First-principles data

P in place of one Mo atom 2.1 Å below the Mo(110) surface by BEEF-vdW on rescaled rev-vdW-DF2 geometries (remark: the same calculation in rev-vdW-DF2 missed its lab check on pure metals) → substitution energy (P taken from gaseous PH3 minus 3/2 H2, Mo returned to solid Mo) 0.05 eV, segregation energy (from the like site 4.4 Å deep, negative if this site is favored) 0.10 eV
S in place of one Cu atom 4.1 Å below the Cu(111) surface by r2SCAN+rVV10 on rescaled rev-vdW-DF2 geometries (remark: the same calculation in rev-vdW-DF2 missed its lab check on pure metals) → substitution energy (S taken from gaseous H2S minus H2, Cu returned to solid Cu) 0.72 eV
Pt in place of one Ta atom 1.3 Å below the Al-terminated Al3Ta(110) surface by BEEF-vdW on rescaled rev-vdW-DF2 geometries (remark: the same calculation in rev-vdW-DF2 missed its lab check on pure metals) → substitution energy (Pt taken from solid Pt, Ta returned to solid Ta) -0.11 eV, segregation energy (from the like site 4.0 Å deep, negative if this site is favored) 0.09 eV
P in place of one Ni atom 3.8 Å below the Ni-terminated δ-Ni2Si(100) surface, axes b < a < c, P relaxes off the site by r2SCAN+rVV10 on rescaled rev-vdW-DF2 geometries (remark: the same calculation in rev-vdW-DF2 missed its lab check on pure metals; the clean slab may be magnetic) → substitution energy (P taken from gaseous PH3 minus 3/2 H2, Ni returned to ferromagnetic solid Ni) 0.63 eV
substitutional I at the Rh site 4.3 Å below the Al/Rh-terminated RhAl(110) surface by r2SCAN+rVV10 on rescaled rev-vdW-DF2 geometries (remark: the same calculation in rev-vdW-DF2 missed its lab check on pure metals) → substitution energy (I taken from gaseous HI minus ½ H2, Rh returned to solid Rh) 7.69 eV
substitutional Ag at a site 0.7 Å below the Ru(101̄0) surface by BEEF-vdW on rescaled rev-vdW-DF2 geometries (remark: the same calculation in rev-vdW-DF2 missed its lab check on pure metals) → substitution energy (Ag taken from solid Ag, Ru returned to solid Ru) 0.83 eV, segregation energy (from the like site 4.6 Å deep, negative if this site is favored) -0.98 eV
F substituting for one Si atom at a depth of 4.4 Å in Si-terminated C54 TiSi₂(111), axes a < b < c by BEEF-vdW on rescaled rev-vdW-DF2 geometries (remark: the same calculation in rev-vdW-DF2 missed its lab check on pure metals; the clean surface is partly reconstructed) → substitution energy (F taken from gaseous HF minus ½ H2, Si returned to solid Si) 2.09 eV
one F atom filling a single Ni vacancy 4.0 Å beneath the Ni/Si-terminated (111) facet of NiSi, axes b < a < c, F relaxes off the site by RPBE on rescaled rev-vdW-DF2 geometries (remark: the same calculation in rev-vdW-DF2 missed its lab check on pure metals) → substitution energy (F taken from gaseous HF minus ½ H2, Ni returned to ferromagnetic solid Ni) 3.47 eV
substitutional As on one Si site 4.4 Å below the Si-terminated (112) surface of tetragonal MoSi₂ by rev-vdW-DF2 (remark: this method missed its lab check on pure metals) → substitution energy (As taken from gaseous AsH3 minus 3/2 H2, Si returned to solid Si) -0.22 eV
Ta_Si defect in the topmost plane of the Si-terminated (101̄2) surface of NbSi₂ by r2SCAN+rVV10 on rescaled rev-vdW-DF2 geometries (remark: the same calculation in rev-vdW-DF2 missed its lab check on pure metals) → substitution energy (Ta taken from solid Ta, Si returned to solid Si) 2.33 eV, segregation energy (from the like site 4.1 Å deep, negative if this site is favored) 0.50 eV
substitutional N at a site 3.7 Å below the Rh(100) surface, N relaxes off the site by BEEF-vdW on rescaled rev-vdW-DF2 geometries (remark: the same calculation in rev-vdW-DF2 missed its lab check on pure metals) → substitution energy (N taken from gaseous NH3 minus 3/2 H2, Rh returned to solid Rh) 3.66 eV
Mo in place of one W atom 2.2 Å below the W(110) surface by RPBE on rescaled rev-vdW-DF2 geometries (remark: the same calculation in rev-vdW-DF2 missed its lab check on pure metals) → substitution energy (Mo taken from solid Mo, W returned to solid W) -0.04 eV, segregation energy (from the like site 4.4 Å deep, negative if this site is favored) -0.01 eV